tetragonal TiSi3O8 (P-4m2, no. 115) by PBEsol+D3(BJ)-ATM (remark: doubtful) -> average electron effective mass 3.33 m_e
ScIn2GaO6 (R3) by TPSS -> average electron effective mass 0.27 m_e